First-principles data

Q: What does r²SCAN give for In3P2As (space group C2221) (remark: doubtful: it includes the strain energy of another functional's geometry)?
A: The formation energy is -0.37 eV/atom.

Q: What does PET-MAD-S 1.6 (machine-learned potential) give for Al2InGa3N6 (space group P31m)?
A: The formation energy is -0.90 eV/atom.

Task: estimate the GGA-PBE result for TiO<sub>2</sub> (space group I4/mmm) (remark: doubtful: it includes the strain energy of another functional's geometry).
Answer: formation energy -2.99 eV/atom
In experiments on TiO2 (phase not stated), the formation enthalpy is -224.6 kcal/mol.

Q: What does PBE+D3(BJ) give for wurtzite CuCl (space group P6<sub>3</sub>mc) (remark: doubtful: it includes the strain energy of another functional's geometry)?
A: The formation energy is -0.39 eV/atom.
Experimentally, CuCl (F-43m) has a formation enthalpy of -137.2 kJ/mol.